Calculated properties

r2SCAN run on tetragonal Mg7Ag (space group I4/mmm) finished: mean Bader basin volume (Mg) = 16.8 Å³, mean Bader basin volume (Ag) = 52.9 Å³